DFT results

one Bi atom on free-standing monolayer 1H-TaS2 with O in place of one S of the upper face, where it lands from below by rev-vdW-DF2 (remark: the same calculation in r2SCAN+rVV10 missed its lab check) -> height above the sheet's mid-plane -3.16 Å
one Co atom on free-standing monolayer 1H-WSe2 with O in place of one Se of the upper face, at its deepest site by r2SCAN+rVV10 -> height above the sheet's mid-plane 1.20 Å, Bader charge of Co 0.26 e, Hirshfeld moment of Co 1.01 μB, net spin moment 1 μB, shortest Co-O distance 1.80 Å, shortest Co-W distance 2.19 Å